First-principles data

| compound | symmetry | case | theory | result |
|---|---|---|---|---|
| Ga3AsSb2 | #156 | under uniaxial strain of +3.6% in the [1-100] direction, other dimensions fixed | DFT (PBEsol) | mean NN distance 2.569 angstrom; shortest center-to-vertex distance in the Sb coordination polyhedron 2.637 angstrom; longest Sb bond length in the first coordination shell 2.670 angstrom |
| Sc2SeTe2 | - | two-dimensional (2D) nanosheet | BLYP | ionization energy 4.87 eV |